{"formula": "ZnInGaO4", "sg": "R3m", "case": "H on O's site, on the 3a site with 1 Ga + 3 Zn neighbours at a mean 1.98 Å", "xc": "DD-RSH-CAM", "nearest-neighbor H-Zn distance (charge state +1) [Å]": 1.96, "off-center displacement of H (charge state +1) [Å]": 0.38}
{"formula": "cubic ZnTe", "case": "H_Te", "xc": "r²SCAN+rVV10", "nearest-neighbor H-Zn distance (charge state +1) [Å]": 1.77, "off-center displacement of H (charge state +1) [Å]": 1.03, "nearest-neighbor H-Zn distance (charge state -1) [Å]": 1.63, "off-center displacement of H (charge state -1) [Å]": 1.37, "nearest-neighbor H-Zn distance (charge state -2) [Å]": 1.61, "off-center displacement of H (charge state -2) [Å]": 1.50}